Computed values

crystal, symmetry, case, measured, functional, remark, result
half-Heusler TiNiSi(110), -, 3.9 Å film, -, PBEsol, -, surface energy 2.5 J m-2
GaSn, -, "(100)-oriented film, about 11 Å thick, with Pb for the outermost Sn", -, PW91, -, electron work function 3.9 eV
ordered Al0.5Ga0.5P0.5As0.5, Pmc21, -, -, PBEsol+D3, -, theoretical band gap 1.0 eV
ordered InSe0.5S0.5, P63mc, "free-standing 2D crystal, 1 layer", -, r2SCAN+D3(BJ), -, hole conductivity effective mass (directional harmonic mean) 3.903 mₑ
TiMoSSe3, P3m1, "neutral S vacancy, 24-atom cell", -, PBE+D3(BJ), -, average outward displacement of the defect's nearest neighbors -0.008 Å; maximum atomic displacement in the host lattice 0.079 Å
LuGaB4, Cmmm, -, -, PBEsol, -, enthalpy of formation -0.3 eV atom⁻¹
Ta5SbAs3, Cm, -, -, PBEsol, -, volume per atom 19 Å3/atom
YPd3N2I2, Cc, -, -, r2SCAN+rVV10, -, electronic density of states near the Fermi level (within about 0.4 eV) 0.355 states/eV per atom
TiPtNiAl3, Amm2, "(010) surface, 3.9 Å film", -, PBEsol, -, average nearest-neighbor distance 2.499 Å; height difference between the highest and lowest nuclei in the film 2.423 Å; separation of the closest pair of atoms 2.420 Å
ordered Zn0.5Hg0.5Te(11-20), R3m, 11.3 Å film, -, HSE06, -, theoretical band gap 1.5 eV
cobalt(II) orthosilicate (Co2SiO4), Fd-3m, -, "Co2SiO4 (Pnma): formation enthalpy -336.2 kcal/mol, or -2.083 eV/atom (298 K)", PBEsol, -, enthalpy of formation -1.6 eV atom⁻¹
WTiN2, P-3m1, "neutral N vacancy, 36-atom cell", -, PBEsol, -, average outward displacement of the defect's nearest neighbors 0.036 Å; maximum atomic displacement in the host lattice 0.064 Å
Sn2Ge2TeS5, P21, -, -, GLLB-SC, -, hole conductivity effective mass (directional harmonic mean) 1.266 mₑ
SnPbC2Si12, R3m, -, -, SevenNet-l3i5 (machine-learned potential), -, highest Γ-point phonon frequency of the simulation cell 670.1 cm-1; mixing enthalpy with respect to R3m SnCSi6 and R3m PbCSi6 1.751 meV/atom
CoNi3O6, R3, -, -, PBE, -, ρ_calc 6.052 g/cm3; average nearest-neighbor distance 1.913 Å; lattice constant a 4.874 Å; c lattice constant 13.24 Å; mean interatomic distance between nickel and its 6 nearest neighbouring atoms 1.966 Å; mean interatomic distance between cobalt and its 6 nearest neighbouring atoms 1.906 Å
Pb3Se2Te, Immm, "(100) surface, 8.9 Å film", -, PBE, -, electron affinity (EA) 3.8 eV
AgInSn(11-20), P3m1, 8.7 Å film, -, WC, -, electronic density of states near the Fermi level (within about 0.2 eV) 0.361 states/eV per atom
ordered Mg0.5Zn0.5O, P-4m2, "neutral Mg-on-Zn antisite, 64-atom cell, from the pure elements", -, PBE, -, energy of formation -2.3 eV
MoSeTe, Pmn21, "free-standing 2D crystal, 4 layers", -, r2SCAN+D3(BJ), doubtful, ionization potential (IP) 5.0 eV
ordered GaSe0.5S0.5, -, "neutral S-on-Se antisite in a sheet, 32-atom cell", -, PBEsol, -, ionization potential (IP) 6.0 eV
Ga3NAs2(11-20), P3m1, 3.7 Å film, -, PBEsol, -, average nearest-neighbor distance 2.128 Å; height difference between the highest and lowest nuclei in the film 2.804 Å; separation of the closest pair of atoms 1.867 Å
ordered InP0.5As0.5(110), I-42d, 8.5 Å film, -, PBEsol, -, "theoretical direct gap Eg,dir 1.057 eV"
rocksalt magnesia, -, "substitutional Cu impurity at the Mg site, 1 in 27", -, r2SCAN, -, total spin moment ms of the cell 0.999 μB; largest atomic spin magnetic moment 0.640 μB
anti-ThCr2Si2-type La2BiO2, -, "neutral Bi vacancy, 25-atom cell", -, AM05, -, electronic density of states near the Fermi level (within about 0.4 eV) 0.218 states/eV per atom
Ba2TiNbO6, P4/mmm, "neutral H interstitial defect, 30-atom cell", -, revPBE, -, electronic density of states near the Fermi level (within about 0.4 eV) 0.229 states/eV per atom
Cu5Zn, P-3m1, "(10-10) surface, 6.6 Å film", -, BLYP, -, electron work function 4.1 eV
HfZrO4, I-4m2, "F substituting for O (next to 1 Hf and 2 Zr), 25% F", -, WC, "doubtful: the moment doesn't fit the electron count, so bands are partly filled on this k-mesh", total spin moment ms of the cell 0.835 μB; largest atomic spin magnetic moment 0.399 μB
Ti2NbCN2(001), Immm, 4.6 Å film, -, PBEsol, -, surface energy 2.8 J m-2
hexagonal cadmium(II) sulfide(10-10), -, 14.6 Å film, "bulk CdS (greenockite, P63mc): band gap 2.4 eV", HSE06@PBE, -, theoretical band gap 2.2 eV
YSc2N3, I4/mmm, -, -, PBEsol, -, volume per atom 12 Å3/atom
InGaP2, Pmn21, "(100) surface, 8.0 Å film", -, PET-OMAD-S (machine-learned potential), -, surface energy 0.7 J m-2
Pt3Zn, -, "(111) film, about 9 Å thick, with Li for the outermost Zn", -, WC, -, electronic density of states near the Fermi level (within about 0.2 eV) 0.955 states/eV per atom